Computed values

- LaAg3Sb2 (space group P-3m1), (10-10) surface, 16.0 Å film: HSE (remark: doubtful: it includes the strain energy of another functional's geometry) γ_surf 0.75 J m⁻²
- MgGaNO (100) (space group No. 29), 14.0 Å film: GGA-PBEsol γ_surf 1.58 J m⁻²
- LaOH (110) (space group No. 216), 6.0 Å film: HSE γ_surf 0.79 J m⁻²
- Sc3Pt3CuGe2 (10-10) (space group No. 189), 5.7 Å film: HSE (remark: doubtful: it includes the strain energy of another functional's geometry) γ_surf 1.89 J m⁻²
- Zr3NbN4 (space group R-3m), (11-20) surface, 8.0 Å film: HISS (remark: doubtful: it includes the strain energy of another functional's geometry) γ_surf 2.91 J m⁻²
- FrLuS2 (11-20) (space group No. 194), 9.9 Å film: HSE12 (remark: doubtful: it includes the strain energy of another functional's geometry) γ_surf 0.49 J m⁻²
- RuBiSb (010) (space group No. 14), 10.2 Å film: r²SCAN γ_surf 1.04 J m⁻²
- Y3AsS2 (10-10) (space group No. 164), 6.8 Å film: LDA (remark: doubtful: it includes the strain energy of another functional's geometry) γ_surf 1.46 J m⁻²